{"formula": "clean, stepped (001) surface of silicon (2×1, SB steps, rebonded edge)", "case": "reaction SiH3Cl(g) → SiH2Cl* + H* (dissociative adsorption) at the two atoms of the upper terrace's last dimer (bare Si and bare Si), 4.73 nm² cell", "xc": "r²SCAN+rVV10", "remark": "this method missed its lab check on barriers; the steps were kept buckled, though a level form with spins is lower in some methods", "activation energy from the adsorbed state [eV]": 0.08, "TS energy vs. separated reactants [eV]": -0.28, "barrier for the reverse reaction [eV]": 1.90, "energetic span of the reaction path (largest rise from any state to a later one) [eV]": 0.08}
{"formula": "reaction Mo(CH2CHCH2)Cp(CO)2* + H* → MoCp(CO)2* + CH3CHCH2* on Mo(110) precovered with 11.4 H per nm²", "case": "1.75 nm² cell", "xc": "RPBE//rev-vdW-DF2", "remark": "an adsorbed state may be short-lived; the path may rise further; only an estimate, as no saddle converged", "E_act vs. separately adsorbed reactants [eV]": 2.30}
{"formula": "clean TiN(100)", "case": "reaction [C4H3S]* + Ru(tmm)(CO)3 → [C4H3S]Ru(tmm)(CO)2* + CO (Ru(tmm)(CO)3 = tricarbonyl(trimethylenemethane)ruthenium) at a full inhibitor layer of thiophene (bound by thiophene → C4H3S* + ½ H2; 3.9 per nm²), less one molecule per cell,, 1.78 nm² cell, gas at 10 Pa", "xc": "transition-state theory on r²SCAN+rVV10", "remark": "not checked against measurements; an unconfirmed saddle; other bonds change too; with estimated vibrations", "lg(k_rev/s⁻¹), T = 250 °C": 4.5}
{"formula": "amorphous SiO2 with 4.1 OH per nm²", "case": "reaction O-[C2H6ClSi]* + Ru(EtCp)2 → O-Ru(EtCp)* + [C2H6ClSi]EtCp (Ru(EtCp)2 = bis(ethylcyclopentadienyl)ruthenium) at a full inhibitor layer of dichlorodimethylsilane (bound by SiMe2Cl2 + H* → SiC2H6Cl* + HCl; 2.8 per nm²), less one molecule per cell,, 1.45 nm² cell, gas at 10 Pa", "xc": "transition-state theory on HSE06-D3(BJ)//r²SCAN+rVV10", "remark": "not checked against measurements; from a constrained structure, not a true saddle; one patch of a glass that a learned potential made; the slab has a lower form; with estimated vibrations", "base-10 logarithm of the unimolecular rate constant from the adsorbed state in s⁻¹ at 250 °C": -19.5}
{"formula": "bare Ru(0001) surface", "case": "reaction ZnEt* → Zn* + Et* (further dissociation; following ZnEt2 → ZnEt* + Et*; the grafted Zn is bonded to three Ru of the surface), 1.01 nm² cell", "xc": "RPBE//r²SCAN+rVV10", "remark": "not checked against measurements", "activation energy Ea [eV]": 0.78, "barrier for the reverse reaction [eV]": 0.21}
{"formula": "bare Cu(100)", "case": "ordered monolayer of the sulfonic acid C18H38O3S (R-SO3H → RSO3* + ½ H2, R = octadecyl), 4.51 molecules per nm², 2 per cell", "xc": "rev-vdW-DF2", "remark": "this kind of calculation missed its lab check; such tilts were far too large", "avg. tail tilt vs. surface normal [°]": 34.5}
{"formula": "4H-silicon carbide", "case": "Au at the C position (Au_{C}), on the 2b site with 4 Si neighbours at a mean 1.88 Å", "xc": "r²SCAN with HSE06 band edges", "zero-phonon line for hole capture in charge state +1 [eV]": 1.72, "relaxation energy for hole capture in charge state +1 [eV]": 0.27, "mean phonon energy Eph for capture of a hole by the +1 charge state [meV]": 78, "lower bound on the electron–phonon coupling strength (Huang–Rhys S) for hole capture at defect charge +1": 3.5, "classical barrier ΔEb for non-radiative hole capture in the +1 charge state [eV]": 1.93, "emission bandwidth at 300 K for hole capture by a center of charge +1 [eV]": 0.36}
{"formula": "amorphous In-Ga-Zn oxide (In:Ga:Zn = 2:3:1)", "case": "O atom (bonded to 1 In and 2 Ga at 1.88 to 2.05 Å), defect-free, quenched sample 2", "xc": "LAK on r²SCAN geometries", "remark": "such values missed their lab check; a learned potential made the glass", "NQCC C_Q for ¹⁷O [MHz]": 6.20}
{"formula": "a free-standing (100) film of 8 cation layers cut from tetragonal (P42/nmc) ZrO2", "case": "indexed on a 3.6 × 3.6 × 5.2 Å cell, 2×1 cell, bare", "xc": "r²SCAN+rVV10", "remark": "not checked against measurements; the film left that phase as it relaxed, and what it became depends on the search", "distance between cation planes 1 and 2, counting inward from the surface (average of top and bottom faces) [Å]": 1.169, "distance between cation planes 2 and 3, counting inward from the surface (average of top and bottom faces) [Å]": 2.476, "distance between cation planes 3 and 4, counting inward from the surface (average of top and bottom faces) [Å]": 1.329, "distance between cation planes 4 and 5, counting inward from the surface (average of top and bottom faces) [Å]": 2.355}
{"formula": "Se-site P in free-standing 1T-HfSe₂ single layer", "xc": "dielectric-dependent range-separated hybrid r²SCAN", "remark": "a shallow level, mostly set by the cell's size; depends on the cell's size; one charge is never the lowest in HSE06 (negative U); such values missed their lab check", "(0/−1) level relative to the valence band maximum [eV]": 0.56, "(0/−1) level's depth below the conduction band minimum [eV]": 1.49, "ε(0/-1) − E_vac [eV]": -5.93}
{"formula": "the reaction CCHCHC* → CHCHC* + C* on Al-terminated θ-CuAl2(001)", "xc": "optB88-vdW//rev-vdW-DF2", "remark": "the same calculation in rev-vdW-DF2 missed its lab check", "activation energy (Ea) relative to the adsorbed reactant state [eV]": 1.17}
{"formula": "gas-phase dissociation AlMeCl → AlCl + CH3", "xc": "r²SCAN-D4//ωB97X-D3(BJ)", "remark": "not checked against measurements", "dissociation energy at 0 K [eV]": 1.60}